DFT results

reaction hfac* + O* → CF3C(O)CC(CF3)O* + OH* on Rh(211), hfac: hexafluoroacetylacetonate | optB88-vdW//rev-vdW-DF2 (remark: the same calculation in rev-vdW-DF2 missed its lab check; the barrier may be too low, as DFT didn't follow the whole path) | activation energy E$_a$ (reference: reactants adsorbed separately) 1.37 eV